Calculated properties

AgAl$_{2}$CuSe$_{4}$ (I$\bar{4}$2m), (001) surface, top layer Cu (out of AgCu), then 2 Se, from the bulk band edges by r2SCAN => E$_{vac}$ − E$_{VBM}$ 4.93 eV
CsHO$_{8}$P$_{2}$Zn$_{2}$ (Cmce), (110) surface, top layer O (out of PO), then O, P (out of PO) and O by r2SCAN => γ$_{surf}$ 0.53 J m-2
Ba$_{2}$Ta$_{7.5}$Nb$_{7.5}$O$_{32}$ (R$\bar{3}$), randomly mixed alloy by r2SCAN => average first-neighbour Ta–O interatomic distance 2.03 angstrom, average first-neighbour Nb–O interatomic distance 2.05 angstrom
Nb$_{5}$O$_{9}$Sr$_{2}$ (P4/mmm), (101) surface, top layer SrNbO, then NbO by r2SCAN => work function 2.83 eV
α-quartz silica (P3$_{2}$21), (0001) surface, top layer O, then Si by r2SCAN => change in distance of the outermost O atoms from the slab midplane on relaxation -0.15 angstrom
La2N (P-3m1) by r²SCAN+rVV10 => bulk layer spacing d 6.57 angstrom, minimum interlayer atom–atom distance 4.27 angstrom
monoclinic HfO2 (P21/c), C on O's site next to La on Hf's site by r2SCAN (remark: the host may rearrange around C_O–La_Hf(+5); C_O–La_Hf(+5) may not be converged) => transition level (+3/+5) above E$_{v}$ 1.38 eV
LiZn(SO4)F (Pnma), (101) surface, ending in O (out of SOF) over 2 O, ZnO, S2O (out of S2O2) and ZnO, from the bulk band edges by r2SCAN => E$_{vac}$ − E$_{VBM}$ 8.78 eV